formula, system, method, remark, result
gas-phase reaction Sc(NHMe)3 → ScH(NHMe)2 + HN=CH2, -, r2SCAN-D4//PBE0-D3(BJ), not checked against measurements, "heat of reaction at 298 K (ΔH, negative if exothermic) 219.4 kJ/mol"
gas-phase reaction Ti(NHEt)(NMe2)3 → Ti(NH2)(NMe2)3 + C2H4, -, ωB97M-V//PBE0-D3(BJ), not checked against measurements, "heat of reaction at 298 K (ΔH, negative if exothermic) 68.6 kJ/mol; ΔrG (298 K, 1 bar) 19 kJ/mol; ΔrG (500 K, 1 bar) -18 kJ/mol; ΔrG (700 K, 1 bar) -55 kJ/mol"
gas-phase reaction tmeda → CH3N(CH3)CH2CH2 + N(CH3)2, tmeda: tetramethylethylenediamine, r2SCAN-D4//PBE0-D3(BJ), not checked against measurements, ΔH_rxn at 298 K 282.2 kJ/mol
gas-phase insertion reaction of SiF₂ with BCl₃ giving BCl₂SiClF₂, -, ωB97M-V//ωB97X-D3(BJ), -, heat of reaction ΔH at 298 K -126.4 kJ/mol; reaction free energy ΔG at 100 °C and 1 bar -71.9 kJ/mol; reaction free energy ΔG at 200 °C and 1 bar -56.5 kJ/mol; reaction free energy ΔG at 300 °C and 1 bar -41.3 kJ/mol; reaction free energy ΔG at 400 °C and 1 bar -26.1 kJ/mol
the gas-phase reaction Ru(C2H5)Cp(CO)2 → RuCp(CO)2 + C2H5, -, r2SCAN+rVV10//PBE0-D3(BJ), not checked against measurements, ΔH_rxn at 298 K 206.1 kJ/mol
gas-phase oxidative addition Ru(C2H5)Cp(CO) + CH4 → RuH(C2H5)(CH3)Cp(CO), -, PBE0-D3(BJ)//ωB97X-D3(BJ), the same calculation in ωB97M-V missed its lab check on transition metals' reaction enthalpies, heat of reaction ΔH at 298 K 61.4 kJ/mol
gas-phase reaction MoO2Et2 → MoO2HEt + C2H4, -, ωB97M-V//PBE0-D3(BJ), not checked against measurements, "heat of reaction at 298 K (ΔH, negative if exothermic) 120.1 kJ/mol; ΔrG (298 K, 1 bar) 79 kJ/mol; ΔrG (500 K, 1 bar) 50 kJ/mol; ΔrG (700 K, 1 bar) 21 kJ/mol"
gas-phase oxygen transfer Ru(tmm)(CO)2 + N2O → RuO(tmm)(CO)2 + N2, tmm: trimethylenemethane, PW6B95-D3(BJ)//ωB97X-D3(BJ), "the same calculation in ωB97M-V missed its lab check on transition metals' reaction enthalpies; a species has a lower, rearranged form", heat of reaction ΔH at 298 K -71.5 kJ/mol